DFT results

Within r2SCAN-L, delafossite CuInO2 (under uniaxial strain of +1% in the [0001] direction, other dimensions fixed) is found to have a strain energy of 1.010 meV atom⁻¹ and a σ_uniaxial (tensile > 0) of 3.134 GPa.

Within GGA-PBEsol, As2B3Sb in I-4m2, #119 (-2% equibiaxial strain in (001)) is found to have a strain energy of 10.59 meV atom⁻¹ and an avg. in-plane stress (+ = tension) of -5.860 GPa.

RbKAlF5 in Pmmm (+3% shear strain between [010] and [100]) was studied in vdW-DF3-opt2, where its strain energy equals 0.731 meV atom⁻¹ and its shear stress equals 0.462 GPa.

Cs2LiInF6 in P-3m1 (+1.5% shear strain between [11-20] and [0001]) was studied in GGA-PBEsol, where its strain energy equals 0.047 meV atom⁻¹ and its shear stress equals 0.056 GPa.